First-principles data

| Formula | System | Method | Remark | Result |
|---|---|---|---|---|
| α-cristobalite SiO2(101) with 4.9 single silanols per nm² | reaction O-Zr(NEtMe)3* + H2S → O-Zr(NEtMe)2(SH)* + HNEtMe (co-reactant's ligand exchange; following O-H* + Zr(NEtMe)4 → O-Zr(NEtMe)3* + HNEtMe; the grafted Zr is bonded to one O and one OH of the surface), 1.63 nm² cell | r²SCAN+rVV10 | - | theoretical thin-slab band gap including surface states before the reaction 3.58 eV; theoretical HOMO–LUMO gap of the thin slab after reaction (including surface states, any gaseous by-product removed) 3.54 eV |
| (100) germanium with a 2×1 dimer reconstruction and every dimer atom singly H-terminated | etch step (*Ge)2GeI2 → the surface without it + GeI2(g) (GeI2 leaving; once the site has reacted with 1 HI), computational cell spanning 1.28 nm² in the surface plane | HSE06-D3(BJ)//r²SCAN+rVV10 | its k-points omit Γ, so the gap may be too wide; the saddle may be that of another motion | theoretical energy gap Eg of the thin slab with its surface states at the transition state 0.73 eV |